Calculated properties

TiSSe in I212121, under uniaxial strain of +1% in the [010] direction by WC → orientationally averaged effective hole mass (harmonic average) 0.773 m₀
beta-V2O5 in P21/m, +2% uniaxial strain along [010] by rev-vdW-DF2 → orientationally averaged effective hole mass (harmonic average) 2.436 m₀, strain energy 3.132 meV/atom, uniaxial stress (+ tensile, − compressive) 4.422 GPa
CsSiH in P21/m by LMBJ → orientationally averaged effective hole mass (harmonic average) 0.940 m₀
Ga5Al3Sb8 in Amm2 by r2SCAN → orientationally averaged effective hole mass (harmonic average) 0.115 m₀